- monoclinic zirconia, As replacing O, threefold-coordinated O site, charge state +5, As relaxed off-site into an interstitial–vacancy-like configuration: HSE06 distance from As to O (the nearest O among the neighbors of As and of its starting site) 1.80 Å, stretching force constant between As and O (the nearest O among the neighbors of As and of its starting site) 17.3 eV/Å², distance from As to O (the 2nd nearest O among the neighbors of As and of its starting site) 1.81 Å, stretching force constant between As and O (the 2nd nearest O among the neighbors of As and of its starting site) 14.5 eV/Å², distance from As to O (the 3rd nearest O among the neighbors of As and of its starting site) 1.88 Å, stretching force constant between As and O (the 3rd nearest O among the neighbors of As and of its starting site) 6.4 eV/Å²